Computed values

| formula | symmetry | method | remark | result |
|---|---|---|---|---|
| C8H19AlCl2N2 | P21 | r2SCAN+D3(BJ) | doubtful: the cell isn't fully relaxed | hole mass (harmonic mean over directions) 6.167 m_e |
| Lu1 N1 O2 Ti1 | Imma, No. 74 | DFT-PBEsol | - | hole mass (harmonic mean over directions) 0.240 m_e; median energy of the optical transitions 3.839 eV |